DFT results

protonolysis reaction Mo(NH2)2Cl2(g) + NH3(g) → Mo(NH2)3Cl(g) + HCl(g) by collision-limit rate theory on PW6B95-D3(BJ)//ωB97X-D3(BJ) (remark: the same calculation in ωB97M-V missed its lab check on rates; no saddle was found, and the real rate may be far lower; the pair may be trapped as a complex) → log10 of an upper bound on the rate constant in cm³ molecule⁻¹ s⁻¹ (100 °C, high-pressure limit) -20.6, log10 of an upper bound on the rate constant in cm³ molecule⁻¹ s⁻¹ (200 °C, high-pressure limit) -18.2, log10 of an upper bound on the rate constant in cm³ molecule⁻¹ s⁻¹ (300 °C, high-pressure limit) -16.6, log10 of an upper bound on the rate constant in cm³ molecule⁻¹ s⁻¹ (400 °C, high-pressure limit) -15.5
Si at the Σ7 (321)[-111] symmetric tilt grain boundary in fcc Cu, most stable site, one solute atom per 0.96 nm² by r²SCAN → shortest Si-Cu distance from the solute 2.28 Å, Bader charge of the Si solute 0.20 e, Voronoi volume of the Si solute 11.0 Å³
ordered Hf0.5Zr0.5O2 (space group Pc), yttrium–hydrogen defect pair (Y_Hf–H_i), polar orthorhombic phase, Hf and Zr in alternate (001) planes, charge -1, spin 1/2, about C1 symmetry, nucleus: O with 2 Zr at 2.11 to 2.30 Å and 2 Hf at 2.13 to 2.20 Å, 2.3 Å from the atom with the most spin by PBEsol on HSE06 geometries (remark: this charge is never the stable one) → isotropic ¹⁷O hyperfine coupling a -5.62 MHz, axial ¹⁷O hyperfine coupling b (A∥ = a + 2b) -2.93 MHz, quadrupole coupling eQVzz/h of ¹⁷O -1.17 MHz, net spin on the atom (in its Voronoi cell) 0.030 electrons
amorphous indium gallium zinc oxide with an atomic ratio of In:Ga:Zn = 3:2:1, In atom (bonded to 6 O; 2.56 Å from the defect) at interstitial H (charge -1; as a hydroxyl; nearest metals In at 2.6 Å, Ga at 2.6 Å, In at 2.6 Å, In at 2.6 Å and Ga at 2.9 Å) by HSE06 on r2SCAN geometries (remark: such values missed their lab check, which had only other elements; a learned potential made the glass; it may ionize in a larger cell; metals trap two of the electrons, and in HSE06 such forms are almost never as stable as charge +1) → quadrupole coupling C_Q of ¹¹⁵In 247 MHz
otherwise adsorbate-free GaAs(110) surface, reaction AsH2C(CH3)3(g) + CH3* → AsHC(CH3)3* + CH4(g) (exchange with a surface group; the molecule's H atom bonds to the surface group's C atom, and the rest of the molecule stays on the surface) at a surface Ga atom, a neighbouring As bears H, 1.35 nm² cell by transition-state theory on rev-vdW-DF2//r2SCAN+rVV10 (remark: not checked against measurements) → log10 of the rate constant of crossing the barrier in s⁻¹ (from the adsorbed state, 400 °C) 4.1, log10 of the rate constant of crossing the barrier in s⁻¹ (from the adsorbed state, 550 °C) 5.6, log10 of the rate constant of crossing the barrier in s⁻¹ (from the adsorbed state, 700 °C) 6.7
amorphous Ga-Zn oxide (Ga:Zn = 2:1), O atom (of a hydroxyl; neighbours Ga at 1.86 Å (which has 4 O), Zn at 1.93 Å (4 O); H at 1.001 Å; 1.0 Å from the defect) at interstitial H (charge +1; as a hydroxyl; nearest metals Zn at 2.3 Å, Ga at 2.4 Å, Zn at 2.6 Å, Zn at 2.8 Å and Ga at 3.1 Å), 1 eV broadening, energy scale calibrated to ZnO's measured peak by LAK with a full core hole on r2SCAN geometries (remark: not checked against measurements; a learned potential made the glass) → peak cross-section of the O K-edge absorption (1st of 2 peaks) 1.43 Mb, peak cross-section of the O K-edge absorption (2nd of 2 peaks) 0.42 Mb
monoclinic hafnium dioxide, barium–vacancy defect pair (Ba_Hf–V_O), on the O site with 3 Hf neighbours at a mean 2.08 Å, net spin 0 μB at charge -2 and 1 μB at charge -3 by HISS (remark: such barriers missed their lab check, and real ones can be far lower) → classical capture barrier from the configuration-coordinate curves (electron capture at charge -2) 0.12 eV, Marcus capture barrier (electron capture at charge -2) 0.12 eV
β-gallia, calcium–zinc defect pair (Ca_Ga–Zn_Ga), charge -1, spin 1/2, on the Ga site with 4 O at a mean 1.84 Å and the Ga site with 6 O at a mean 2.00 Å, about C1 symmetry, nucleus: Zn with 4 O at 1.88 to 1.97 Å, part of the defect, 1.97 Å from the atom with the most spin by HSE (remark: the isotropic part lacks core polarization) → principal ⁶⁷Zn hyperfine value (smallest in size) -11.7 MHz, principal ⁶⁷Zn hyperfine value (middle in size) -12.6 MHz, principal ⁶⁷Zn hyperfine value (largest in size) -17.2 MHz
amorphous In-Zn oxide (In:Zn = 2:1), In atom (bonded to 5 O; to 6 O without the defect; 2.43 Å from the defect) at an O vacancy holding two H (charge 0; as two H on metals; the missing O was bonded to 4 In; nearest metals In at 1.9 Å, In at 2.1 Å, In at 2.4 Å, In at 2.6 Å and In at 3.4 Å) by r²SCAN (remark: not checked against measurements; a learned potential made the glass; with the core hole its sign may differ) → initial-state In 1s binding-energy shift (relative to its element's mean in the defect-free film) 0.24 eV, initial-state In 1s binding-energy shift (relative to the same atom without the defect) 0.29 eV
adsorbed N2 on the Al-terminated ZrAl3(110) slab in the D0₂₃ structure by rev-vdW-DF2 (remark: this method missed its lab check on binding energies) → harmonic free energy of adsorption at 10 Pa (200 °C) 0.45 eV, harmonic free energy of adsorption at 10 Pa (300 °C) 0.70 eV, harmonic free energy of adsorption at 10 Pa (400 °C) 0.95 eV
(111) facet of CaF2, reaction CaI* + F* + SiI4(g) → CaI2* + SiFI3(g) at a top Ca atom (originally bonded to 7 F), 1.52 nm² cell by rev-vdW-DF2//r2SCAN+rVV10 (remark: not checked against measurements; a state may be metastable) → reaction energy of the ligand's uptake -0.36 eV
rearranged a-Si3N4 + F + NH system, one impact of a neutral 35 eV Ar atom, incident along the normal, on a line that passes 1.77 Å from H 0.7 Å above the top and 1.30 Å from N at the top, slab at 0 K, depths below the host's highest atom, negative above it by r2SCAN molecular dynamics (remark: one trajectory, not a mean; a learned potential made the glass) → distance from the projectile to its nearest atom (at 1 fs) 3.04 Å, distance from the projectile to its nearest atom (at 6 fs) 2.54 Å, distance from the projectile to its nearest atom (at 11 fs) 2.15 Å, distance from the projectile to its nearest atom (at 16.3 fs) 1.87 Å, distance from the projectile to its nearest atom (at 22.1 fs) 1.88 Å, distance from the projectile to its nearest atom (at 29.1 fs) 1.66 Å
single V atom on Se-deficient freestanding monolayer 1H-WSe2, two neighbouring Se atoms removed from the top surface by HSE06+rVV10 on r2SCAN+rVV10 geometries (remark: not checked against measurements) → barrier to pass through the sheet from where it lands (from above) 3.10 eV, barrier to pass through the sheet from where it lands (from below) 1.15 eV
amorphous indium gallium zinc oxide with an atomic ratio of In:Ga:Zn = 2:1:2, O atom (bonded to 1 In, 1 Ga and 1 Zn; 2.76 Å from the defect) at an O vacancy (charge +2; the missing O was bonded to 1 In, 1 Ga and 1 Zn; nearest metals Ga at 1.9 Å, Zn at 2.0 Å, In at 2.6 Å, Ga at 3.3 Å and Ga at 3.3 Å) by r²SCAN (remark: such values missed their lab check; a learned potential made the glass; includes a lasting rearrangement of the glass) → quadrupole coupling C_Q of ¹⁷O 5.05 MHz, field-gradient asymmetry η 0.44
cubic ZnS (F-43m) with Al on 1.56% of the Zn sites (4.0×10²⁰ cm⁻³), periodic array of neutral dopants, at the undoped r2SCAN lattice, no spin-orbit coupling by LAK on r2SCAN geometries (remark: not checked against measurements) → theoretical band gap of the undoped host 3.191 eV
NH3 adsorbed on Mo(110) with a precoverage of 1.8 CH2CHCHCH2 nm⁻², 1.12 nm² cell by r2SCAN+rVV10//rev-vdW-DF2 (remark: the same calculation in rev-vdW-DF2 missed its lab check on clean surfaces; the layer has a lower arrangement that the search missed) → adsorption energy (negative if bound) -1.07 eV, change in adsorption energy from the clean surface (positive if weaker) 0.14 eV